r²SCAN gives K on C's site in 3C-SiC in F-43m (remark: this charge state isn't settled) a distance between K and its nearest neighbor Si in the +1 charge state of 2.66 Å and a potassium displacement from the lattice site in the +1 charge state of 0.03 Å.